Zn8NiTa15N32 in C2, monoclinic; r²SCANh; atomic volume: 11.7 A^3/atom
orthorhombic NdNiO3, neutral oxygen vacancy defect (v_O), μ_O at the O-rich limit; r2SCAN meta-GGA; E_form: 2.63 eV
stannite Cu2ZnSiTe4(001); the study of adsorption in HSE06 (starting from r²SCAN's structures); S adsorption energy (HSE06): 0.73 eV
Sr24CrHf5O36 in P-3, trigonal; r²SCAN0; heat of formation: -3.15 eV/atom
Ge5Te6 in C2/m, monoclinic; r²SCAN+rVV10; calculated density: 6.33 g/cm^3; formation energy with respect to competing phases: 53 meV per atom; cohesive energy per atom: 3.22 eV/atom; N(EF): 0.54 per eV per atom
Ba2Pd3P3 in Immm, orthorhombic; r2SCAN meta-GGA; atomic volume: 20.8 A^3/atom
Cs3AgSn4 in Pmmn; r²SCAN+rVV10; total magnetic moment per atom: 0.00 μB/atom
CeSbTe in Pnma, orthorhombic; r²SCAN+rVV10; total magnetic moment per atom: 0.00 μB/atom
skutterudite CoP3(110), spin-restricted; r2SCAN meta-GGA; specific surface energy: 1.69 J/m²
Tl24PbHg7Br40(101) in I-4m2, tetragonal; r2SCAN meta-GGA; specific surface energy: 0.11 J/m²
Co4Al3Ge in R-3m, rhombohedral; r2SCAN meta-GGA; calculated density: 7.04 g/cm^3; formation energy with respect to competing phases: 20 meV per atom; cohesive energy per atom: 4.60 eV/atom; N(EF): 0.23 per eV per atom
Mg6NiO8 in Fm-3m, cubic; r2SCAN meta-GGA; B0: 155 GPa